Calculated properties

| compound | space group | functional | remark | result |
|---|---|---|---|---|
| AlO(OH) | Cmc21 | r2SCAN and r2SCAN+rVV10 | signs depend on the cell's orientation | r42 (ionic) -1.60 pm/V; r23 (ionic) -1.13 pm/V; r33 (ionic) -0.94 pm/V; r13 (ionic) -0.40 pm/V; r51 (ionic) 0.05 pm/V |
| Mg2ZnS3 | Cc | r²SCAN | signs depend on the cell's orientation | r33 (ionic) -0.19 pm/V; r62 (ionic) -0.18 pm/V; r21 (ionic) -0.20 pm/V; r11 (ionic) 0.19 pm/V; r42 (ionic) 0.10 pm/V; r23 (ionic) 0.12 pm/V |
| cubic Zn4B6O13 | #217 | r²SCAN | signs depend on the cell's orientation | r41 (ionic) 0.48 pm/V |
| Ag5BiF8 | I-4m2 | r²SCAN | signs depend on the cell's orientation | r51 (ionic) 0.03 pm/V; r13 (ionic) -0.69 pm/V |
| rhombohedral magnesium zirconate | #161 | r²SCAN | signs depend on the cell's orientation | r33 (ionic) 7.20 pm/V; r22 (ionic) -1.27 pm/V; r51 (ionic) 1.63 pm/V; r13 (ionic) -0.39 pm/V |
| orthorhombic SmBS3 | #33 | r²SCAN | signs depend on the cell's orientation | r42 (ionic) -2.16 pm/V; r23 (ionic) -1.28 pm/V; r33 (ionic) 0.58 pm/V; r51 (ionic) -0.54 pm/V; r13 (ionic) -0.44 pm/V |
| monoclinic BaW2TeO9 | #4 | r²SCAN | signs depend on the cell's orientation | r12 (ionic) 3.73 pm/V; r32 (ionic) 2.97 pm/V; r22 (ionic) 2.37 pm/V; r52 (ionic) -1.96 pm/V; r41 (ionic) -1.18 pm/V; r43 (ionic) 0.75 pm/V |
| rhombohedral Sr9As4S15 | #160 | r2SCAN and r2SCAN+rVV10 | signs depend on the cell's orientation | r33 (ionic) 2.19 pm/V; r51 (ionic) 1.12 pm/V; r13 (ionic) 0.83 pm/V; r22 (ionic) 0.48 pm/V |